RPA+rSE@PBEsol//r²SCAN+rVV10 predicts that SiH2Cl2 on 2×1-reconstructed Si0.5Ge0.5(100) with both atoms of each dimer capped by one H (molecularly adsorbed at 0.82 per nm²) (remark: not checked against measurements; one random arrangement of the alloy) has an adsorption energy (negative if bound) of -0.31 eV. r2SCAN gives a Mg–vacancy defect pair (Mg_Al–Vac_O) in sapphire (alumina) (charge state -1) (remark: such values missed their lab check, which had only other elements) an Al 2p initial-state CLS (binding-energy scale, perfect-crystal reference) of one atom at a distance of 2.2 Å from the defect centre of -0.44 eV, an Al 2p initial-state CLS (binding-energy scale, perfect-crystal reference) of one atom at a distance of 2.3 Å from the defect centre of -0.51 eV, an Al 2p initial-state CLS (binding-energy scale, perfect-crystal reference) of one atom at a distance of 2.6 Å from the defect centre of -0.47 eV, an Al 2p initial-state CLS (binding-energy scale, perfect-crystal reference) of one atom at a distance of 3.1 Å from the defect centre of -0.50 eV and an Al 2p initial-state CLS (binding-energy scale, perfect-crystal reference) of one atom at a distance of 3.2 Å from the defect centre of -0.58 eV. r²SCAN+rVV10 predicts that the polar Pca2₁ phase of HfO2 with 3.12 cat.% Al and 3.12 cat.% Nb (unstressed, one Hf30AlNbO64 SQS, uniform polarization inversion, polar → tetragonal → reversed polar) (remark: the tetragonal structure is distorted) has a transition-state cell volume normalised by the number of cation sites of 33.24 Å^3 and a theoretical bandgap energy (at the transition state) of 3.77 eV. r²SCAN+rVV10 gives TiO2:Ge (α-PbO2 structure, 3 Ge_Ti in the 8-f.u. cell) (space group P1, single quasi-random configuration, relaxed stress-free cell) (remark: not checked against measurements; the α-PbO2-type cell's phonons weren't tested) a mean Ge–X distance (X = bonded atom) of 1.903 angstrom, an effective coordination number (ECN) of germanium of 5.9, a mean Ti–X distance (X = bonded atom) of 1.939 angstrom and an effective coordination number (ECN) of titanium of 5.7. r²SCAN-D4/SMD//B3LYP-D4 predicts that the aqueous cleavage of the Si-C bond of Si(OH)3-CH(SiH3)2 (a cluster model of SiC or SiCO) by acid hydrolysis with H3O⁺ (3 further explicit waters, etchant at 1 mol/L, dissociative path) (remark: this method missed its lab check; no saddle was found, so a constrained structure stands in for it; probably too high, as the hydronium must stay beside the bond) has a Gibbs free energy of TS3 (Si-O bond formation) relative to the separated reactants at 25 °C of 121.5 kJ mol⁻¹. r²SCAN-D4//ωB97X-D3(BJ) gives the gas-phase dissociative ionization e⁻ + Mo(NtBu)H → MoH⁺ + NtBu + 2 e⁻ (remark: not checked against measurements) a thermodynamic energy threshold E_thr at 0 K of 11.85 eV. r2SCAN gives Y on Al's site in L12 Al3Sc [Pm-3m] (remark: not checked against measurements) a lowest principal value of the force dipole tensor (positive when it dilates the crystal) of 10.9 eV, a median of the three elastic dipole tensor eigenvalues (positive when the crystal tends to expand) of 12.3 eV and a largest eigenvalue of the defect force-dipole tensor (positive when the defect expands the lattice) of 12.3 eV. rev-vdW-DF2 gives an amidinate adlayer of MeC(NMe)2 on NiSi(111) terminated by both Ni and Si (1.16 nm² cell, Me-amd: N,N'-dimethylacetamidinate) (remark: a forced packing, past saturation) a surface work function at 4.3 adsorbates/nm² of 1.98 eV, an average QTAIM (Bader) charge per adsorbate at 4.3 nm⁻² of -0.83 e, a surface work function at 5.2 adsorbates/nm² of 2.64 eV and an average QTAIM (Bader) charge per adsorbate at 5.2 nm⁻² of -0.76 e. r²SCAN + T-matrix and Boltzmann transport gives a Sn atom occupying a Si lattice site (Sn_Si) in 4H-silicon carbide (4H phase, 1×10²⁰ cm⁻³ neutral defects on Si h sites) (remark: this method missed its lab check) a κ_L (⊥ c, 300 K) of 175 W m⁻¹ K⁻¹ and a κ_L ∥ c at 300 K of 152 W m⁻¹ K⁻¹. transition-state theory with Eckart tunneling on PBE0-D3(BJ)//ωB97X-D3(BJ) predicts that the bimolecular gas-phase abstraction step CH3 + BCl3 → CH3Cl + BCl2 has a log10 k_HPL at 100 °C (k in cm³/molecule/s) of -30.1, a log10 k_HPL at 200 °C (k in cm³/molecule/s) of -26.4, a log10 k_HPL at 300 °C (k in cm³/molecule/s) of -23.9 and a log10 k_HPL at 400 °C (k in cm³/molecule/s) of -22.2. HSE06 on r²SCAN+rVV10 geometries predicts that parallel-stacked bilayer PtSe2 (AbC AbC) (anion positions in capital letters, lowest atomic plane first) (remark: not checked against measurements) has a vacuum-aligned VBM (upper-side vacuum as zero, at 0.21 of the Γ-to-K path) of -5.502 eV, a wavefunction weight on layer 1 from the bottom at the valence band edge E_v of 50 %, a wavefunction weight on layer 2 from the bottom at the valence band edge E_v of 50 %, a CB minimum w.r.t. the vacuum above the top surface (k at 0.50 of Γ→M) of -4.429 eV, a layer 1 character of the conduction-band minimum (bottom layer = 1) of 50 % and a layer 2 character of the conduction-band minimum (bottom layer = 1) of 50 %. PBEsol on rescaled r²SCAN geometries gives chlorine trapped by the osmium vacancy in OsAl [Pm-3m, no. 221] (8 Al and 5 Os around the Cl atom, energy to form the vacancy counted, Cl2 gas as the Cl source, removed Os placed in a pure Os reservoir) (remark: not checked against measurements) an energy of solution ΔE_sol (ZPE not included) of 2.67 eV and a ΔE_sol (with r2SCAN ZPE correction) of 2.68 eV. ωB97M-V without VV10//ωB97X-D3(BJ) gives gaseous AlCl(NiPr2) (name: chloro(diisopropylamido)aluminium) (remark: not checked against measurements) an electronic contribution to the mean static polarizability of 19.3 Å^3. HSE06 on r²SCAN+rVV10 geometries predicts that wz-AlN:Mg,Ta with 33.3% Mg and 16.7% Ta as percentages of all cation sites (fully relaxed, one Al24Mg16Ta8N48 SQS, lowest unconstrained polarization switching pathway found for 48 f.u.) (remark: the saddle is unconfirmed) has a theoretical bandgap energy (at the transition state) of 2.62 eV. r²SCAN+rVV10 gives (Y, Sc)-codoped Hf0.5Zr0.5O2 in the antipolar Pbca structure (3.12% and 3.12% cation substitution, respectively, with compensating vacancies at 1.56% of O sites) (fully relaxed, single Hf15Zr15YScO63 SQS) (remark: not checked against measurements) a shortest axis of the pseudocubic unit cell of 5.023 angstrom, an intermediate pseudocubic lattice parameter of 5.086 angstrom and a longest cell edge in the pseudocubic setting of 5.242 angstrom. HSE06 on r²SCAN geometries predicts that an In atom (bonded to 5 O; 3.84 Å from the defect) at an O vacancy holding one H (charge +1; as H on metal; the missing O was bonded to 1 In and 3 Zn; nearest metals Zn at 1.9 Å, Zn at 2.0 Å, In at 2.4 Å, Zn at 2.8 Å and Zn at 3.1 Å) in amorphous InZnO_x (In/Zn = 1/5) (remark: such values missed their lab check, which had only other elements; a learned potential made the glass) has a quadrupole coupling constant C_Q of ¹¹⁵In of 253 MHz. HISS + transition-state theory with r²SCAN prefactors predicts that H_i defect in amorphous In-Ga oxide, cation ratio In:Ga = 3:1 (averaged across samples) (remark: a learned potential made the glass; the activation energy is too high, to judge by measurements) has a log10 of the effective defect diffusivity in cm²/s at 100 °C, Fermi level at the conduction band minimum, including trapping at charge -1 of -18.8, a log10 of the effective defect diffusivity in cm²/s at 200 °C, Fermi level at the conduction band minimum, including trapping at charge -1 of -15.1, a log10 of the effective defect diffusivity in cm²/s at 300 °C, Fermi level at the conduction band minimum, including trapping at charge -1 of -12.7 and a log10 of the effective defect diffusivity in cm²/s at 400 °C, Fermi level at the conduction band minimum, including trapping at charge -1 of -11.0. ωB97M-V//r²SCAN+rVV10 predicts that the etch reaction HfO2(s) + 4 CH3OH(g) → Hf(OCH3)4(g) + 2 H2O(g) of bulk HfO2 [P21/c] (remark: only r2SCAN+rVV10 has a lab check's verdict) has an energy of the overall reaction per atom removed of 2.01 eV. r²SCAN+rVV10 gives the WSSe/WSe2 van der Waals bilayer (AbA CbC, upper layer ordered Se-W-S from the interface) (site order bottom to top, uppercase = anion, coherently strained layers) (remark: not checked against measurements) a total energy minus that of the AbA BaB stacking sequence of 24.51 meV per unit cell, a spacing of the atomic planes bounding the van der Waals gap of 3.408 angstrom, a Δφ (electrostatic potential in vacuum, above minus below) of -696.7 mV, an interlayer shear mode (SM) frequency for rigid layers of 9.4 1/cm, a layer-breathing mode (LBM) frequency for rigid layers of 23.7 1/cm and a transferred electron density Δn (bottom layer → top layer) of -0.25 ×10¹² cm⁻². r²SCAN+rVV10 gives Rh adatom on suspended single-layer 1H-MoS2 with a single Re_Mo substitution (at the saddle point for penetration through the sheet) a d_⊥ from the sheet mid-plane of 0.85 angstrom, a net atomic charge of Rh from Bader analysis of 0.15 e, a Hirshfeld moment on Rh of 0.20 Bohr magnetons, a M_tot of 0 Bohr magnetons, a closest Rh–S distance of 2.26 angstrom and a closest Rh–Re distance of 2.43 angstrom. r²SCAN on HSE06 geometries gives a vacancy of Ge in diamond-cubic Ge [Fd-3m] (at the measured lattice, charge -2, spin 1, about C3v symmetry, nucleus: Ge with 4 Ge at 2.45 to 2.47 Å, 4.27 Å from the atom with the most spin, mean of 6 alike) (remark: the ground state is unsure; probably depends on the cell's size; sensitive to the k-mesh; the isotropic part lacks core polarization) an isotropic component of the germanium-73 hyperfine tensor of -3.88 MHz and an anisotropic ⁷³Ge hyperfine coupling constant b (A∥ = a + 2b) of -1.07 MHz. rev-vdW-DF2//PBE0-D3(BJ) gives the gas-phase reaction Zn(C2H5)(acac) → ZnH(acac) + C2H4 (acac: acetylacetonate) (remark: the same calculation in ωB97M-V missed its lab check on main-group barriers) a transition-state enthalpy relative to reactants at 298 K, one step of 185.2 kJ mol⁻¹. RPBE//r²SCAN+rVV10 gives an inhibitor layer of diethyl disulfide (bound by Et2S2 → 2 C2H5S*) on clean TiN(100) (A = 1.78 nm² per cell) (remark: r2SCAN+rVV10 missed its lab check on layers' densities and losses; its electronic state is in doubt) a differential reaction energy per molecule between coverages of 2.2 and 2.8 nm⁻² of 0.04 eV and a differential reaction energy per molecule between coverages of 2.8 and 3.4 nm⁻² of 2.55 eV. LAK on r²SCAN geometries gives a Ga atom (bonded to 3 O and 1 H; to 4 O without the defect; 1.75 Å from the defect) at an O vacancy holding one H (charge +1; as H on metal; the missing O was bonded to 2 Ga and 1 Zn; nearest metals Ga at 1.7 Å, Ga at 1.9 Å, Zn at 2.3 Å, Ga at 3.6 Å and In at 3.8 Å) in InGaZnO4 (amorphous, low density, 4.75 g/cm³) (remark: such values missed their lab check; a learned potential made the glass) a ⁷¹Ga quadrupolar coupling constant C_Q of 26.0 MHz. r²SCAN ΔSCF on r²SCAN+rVV10 geometries predicts that a C atom (bonded to 2 H, N and C; C-N 1.45 Å, C-C 1.53 Å) of intact adsorbed Hf(NEtMe)4 on bare (0001)-oriented ruthenium surface (areal coverage of 0.63 per square nanometer) (remark: not checked against measurements; the hole is probably overscreened in this small cell; a charge-transfer final state, so the main line may lie higher) has a core-level C 1s binding-energy shift (relative to C bonded to 2 H, N and C in gaseous Hf(NEtMe)4, after adding the adsorbate-free surface's work function) of 0.34 eV and a final-state (screening) part of the C 1s shift (relative to C bonded to 2 H, N and C in gaseous Hf(NEtMe)4, after adding the adsorbate-free surface's work function) of -1.38 eV. r²SCAN-D4//ωB97X-D3(BJ) predicts that gaseous IrBr2 (name: iridium dibromide) (remark: not checked against measurements; a ground state's spin is unsure) has an adiabatic ionisation potential (AIP) of 9.38 eV. PBE0-D3(BJ)//ωB97X-D3(BJ) predicts that dissociative ionization of gaseous CrO(OH) by electron impact to give CrO + OH⁺ + 2 e⁻ (remark: not checked against measurements) has a thermodynamic energy threshold E_thr at 0 K of 17.34 eV. PBEsol predicts that the Rh adatom on fcc Rh(311) (larger supercell (165 sites), unreconstructed surface) (remark: not checked against measurements) has an E_form vs. bulk of 0.48 eV. PBE0-D3(BJ)//ωB97X-D3(BJ) gives the gas-phase ion-pair dissociation e⁻ + GeFI3 → GeFI2⁺ + I⁻ + e⁻ (remark: not checked against measurements) a thermodynamic energy threshold E_thr at 0 K of 7.55 eV. transition-state theory on ωB97M-V//r²SCAN+rVV10 gives hexanethiol adsorbed on methylated amorphous SiO2 with 2.8 Si-CH3/nm² and 1.4 OH/nm² (model of SiOCH) (A = 1.45 nm² per cell) (remark: not checked against measurements; one patch of a glass that a learned potential made; the slab may have a lower form) a molecular desorption activation energy from the local Arrhenius slope at 250 °C of 0.81 eV, a decadic logarithm of the molecular desorption rate constant in s⁻¹ at 150 °C of 8.1, a decadic logarithm of the molecular desorption rate constant in s⁻¹ at 250 °C of 9.9, a decadic logarithm of the molecular desorption rate constant in s⁻¹ at 350 °C of 11.2 and a decadic logarithm of the molecular desorption rate constant in s⁻¹ at 450 °C of 12.0. HISS + one-dimensional multiphonon theory with HSE06 coupling predicts that a Mn atom occupying a Zn lattice site (Mn_Zn) in wurtzite zinc oxide (μ_tot(q = +1) = 4 μB, μ_tot(q = 0) = 5 μB) (remark: other routes probably dominate; such values missed their lab check badly, and real capture can be far faster) has an electron capture cross section by direct multiphonon emission at 300 K for the defect in charge state +1 of 7.6e-18 cm². r²SCAN+rVV10//PBE0-D3(BJ) gives the gas-phase reaction F2 → 2 F (remark: not checked against measurements) a ΔH_298K of reaction of 159.9 kJ mol⁻¹.